{"compound": "beta-Ge3N4", "space_group": "P6_3/m, hexagonal", "method": "CAM-B3LYP", "computed largest spacing between adjacent energy levels near the Fermi level [eV]": 6.961, "computed electronic gap between occupied and empty levels [eV]": 6.961}
{"compound": "rhombohedral KBiSSe", "space_group": "R3m, rhombohedral", "system": "neutral selenium monovacancy (V_Se), 28 atoms per supercell", "method": "HSE12", "computed largest spacing between adjacent energy levels near the Fermi level [eV]": 1.805, "computed electronic gap between occupied and empty levels [eV]": 1.805}